DFT results

Calculations on Sn₂Cu₂Sr in C2/m, no. 12 with r²SCAN yield a N(EF) with SOC of 0.37 per eV per atom. Calculations on SnNb₈ in I4/mmm, no. 139 with r²SCAN yield a N(EF) with SOC of 1.11 per eV per atom.